{"formula": "gaseous W(CO)3(PH3)", "case": "name: tricarbonyl(phosphine)tungsten", "xc": "ωB97M-V without VV10//ωB97X-D3(BJ)", "remark": "not checked against measurements", "mean electronic polarisability at zero frequency [Å³]": 18.7}
{"formula": "gaseous Rh(NMe2)3", "case": "name: tris(dimethylamido)rhodium", "xc": "ωB97M-V without VV10//ωB97X-D3(BJ)", "remark": "not checked against measurements", "mean electronic polarisability at zero frequency [Å³]": 23.9}
{"formula": "gaseous GeH3(SMe)", "case": "name: (methanethiolato)germane", "xc": "ωB97M-V without VV10//ωB97X-D3(BJ)", "remark": "not checked against measurements", "mean electronic polarisability at zero frequency [Å³]": 10.1}
{"formula": "gaseous SnClBr2", "case": "name: dibromochlorotin", "xc": "ωB97M-V without VV10//ωB97X-D3(BJ)", "remark": "not checked against measurements", "mean electronic polarisability at zero frequency [Å³]": 15.2}
{"formula": "gaseous Hf(SH)3", "case": "name: tris(sulfanyl)hafnium", "xc": "ωB97M-V without VV10//ωB97X-D3(BJ)", "remark": "not checked against measurements", "mean electronic polarisability at zero frequency [Å³]": 16.7}
{"formula": "gaseous ZnH(vinyl)", "case": "name: hydrido(vinyl)zinc", "xc": "ωB97M-V without VV10//ωB97X-D3(BJ)", "remark": "not checked against measurements", "mean electronic polarisability at zero frequency [Å³]": 7.75}
{"formula": "gaseous Rh(chd)", "case": "name: (1,3-cyclohexadiene)rhodium", "xc": "ωB97M-V without VV10//ωB97X-D3(BJ)", "remark": "not checked against measurements", "mean electronic polarisability at zero frequency [Å³]": 15.1}
{"formula": "gaseous As2", "case": "name: diarsenic", "xc": "ωB97M-V without VV10//ωB97X-D3(BJ)", "remark": "not checked against measurements", "mean electronic polarisability at zero frequency [Å³]": 9.31}
{"formula": "gaseous Me-amd", "case": "name: the neutral radical of the N,N'-dimethylacetamidinato ligand", "xc": "ωB97M-V without VV10//ωB97X-D3(BJ)", "remark": "not checked against measurements", "mean electronic polarisability at zero frequency [Å³]": 10.7}
{"formula": "gaseous RuHCl3", "case": "name: trichlorohydridoruthenium", "xc": "ωB97M-V without VV10//ωB97X-D3(BJ)", "remark": "not checked against measurements; a ground state's spin is unsure", "mean electronic polarisability at zero frequency [Å³]": 12.8}
{"formula": "gaseous BiCl3", "case": "name: bismuth trichloride", "xc": "ωB97M-V without VV10//ωB97X-D3(BJ)", "remark": "not checked against measurements", "mean electronic polarisability at zero frequency [Å³]": 13.0}
{"formula": "gaseous Se(CF3)", "case": "name: (trifluoromethyl)selenium", "xc": "ωB97M-V without VV10//ωB97X-D3(BJ)", "remark": "not checked against measurements", "mean electronic polarisability at zero frequency [Å³]": 6.31}